First-principles data

TASK on r²SCAN geometries run on C_P-doped InAlP2 (P-4m2) at 3.12% site fraction, 6.8×10²⁰ C/cm³, ordered alloy, neutral dopants in a periodic supercell, undoped r2SCAN lattice parameters, without SOC (remark: the same calculation in HSE06 missed its lab check) finished: optical effective mass along c (undoped host with as many holes in rigid bands) = 0.723 m_e, optical effective mass perpendicular to c (undoped host with as many holes in rigid bands) = 0.613 m_e
r2SCAN meta-GGA run on heavily tellurium-doped GaAlAs2 (P-4m2) with 6.25% arsenic-site substitution (1.4×10²¹ cm⁻³), ordered alloy, neutral dopants in a periodic supercell, undoped r2SCAN lattice parameters, without SOC (remark: the same calculation in HSE06 missed its lab check) finished: optical effective mass along c (undoped host with as many electrons in rigid bands) = 0.409 m_e, optical effective mass perpendicular to c (undoped host with as many electrons in rigid bands) = 0.348 m_e
TASK on r²SCAN geometries run on heavily beryllium-doped InAlP2 (P-4m2) with 12.5% indium-site substitution (1.4×10²¹ cm⁻³), ordered alloy, neutral dopants in a periodic supercell, undoped r2SCAN lattice parameters, without SOC (remark: the same calculation in HSE06 missed its lab check) finished: optical effective mass along c (undoped host with as many holes in rigid bands) = 0.706 m_e, optical effective mass perpendicular to c (undoped host with as many holes in rigid bands) = 0.662 m_e
TASK on r²SCAN geometries run on Si-doped GaAlAs2 (P-4m2, 3.12% of Ga sites substituted, 3.4×10²⁰ cm⁻³), ordered alloy, neutral dopants in a periodic supercell, undoped r2SCAN lattice parameters, without SOC (remark: the same calculation in HSE06 missed its lab check) finished: optical effective mass along c (undoped host with as many electrons in rigid bands) = 0.320 m_e, optical effective mass perpendicular to c (undoped host with as many electrons in rigid bands) = 0.265 m_e
TASK on r²SCAN geometries run on Si-doped InGaZnO4 (R3m, 4% of Ga sites, 4.9×10²⁰ cm⁻³), crystal with separate Ga and Zn layers, neutral dopants in a periodic supercell, undoped r2SCAN lattice parameters, without SOC (remark: the same calculation in HSE06 missed its lab check) finished: optical effective mass along c (undoped host with as many electrons in rigid bands) = 0.376 m_e, optical effective mass perpendicular to c (undoped host with as many electrons in rigid bands) = 0.366 m_e
r2SCAN meta-GGA run on P63mc phase of GaN incorporating 2.7×10²¹ Zr atoms per cm³ in place of 6.25% of its Ga atoms, periodic neutral impurities, r2SCAN lattice of the undoped host, spin-orbit coupling neglected (remark: the same calculation in HSE06 missed its lab check; dopant states pin the Fermi level, so the carrier count is an estimate) finished: optical effective mass along c (undoped host with as many electrons in rigid bands) = 0.488 m_e, optical effective mass perpendicular to c (undoped host with as many electrons in rigid bands) = 0.548 m_e
HSE06 on r²SCAN geometries run on 2H-CdSe (P6₃mc) with Ga substituting for 2.78% of the Cd, 4.9×10²⁰ cm⁻³, neutral dopants in a periodic supercell, lattice constants fixed at the undoped r2SCAN+rVV10 values, without SOC (remark: this method missed its lab check) finished: optical effective mass along c (undoped host with as many electrons in rigid bands) = 0.294 m_e, optical effective mass perpendicular to c (undoped host with as many electrons in rigid bands) = 0.326 m_e
HSE06 on r²SCAN geometries run on rutile GeO2 (P42/mnm) with Cl on 2.08% of the O sites (1.5×10²¹ cm⁻³), periodic array of neutral dopants, at the undoped r2SCAN lattice, no spin-orbit coupling (remark: this method missed its lab check) finished: optical effective mass along c (undoped host with as many electrons in rigid bands) = 0.408 m_e, optical effective mass perpendicular to c (undoped host with as many electrons in rigid bands) = 0.510 m_e